Computed values

When a sheet of HfSTe (two layers, turned 180°, S over S) is calculated with PBE+D3(BJ), the density of states within about 0.2 eV of the Fermi level is 0.219 states/eV per atom and the binding energy of the two layers is 0.378 J/m². We ran GGA-PBEsol on a nanosheet of TaS2 and found that its density of states within about 0.2 eV of the Fermi level is 0.722 states/eV per atom.